{"formula": "CsCl-type FeTi", "xc": "RPBE", "density of states within about 0.2 eV of the Fermi energy [states/eV per atom]": 0.267, "average band velocity magnitude at EF [10⁵ m/s]": 4.943}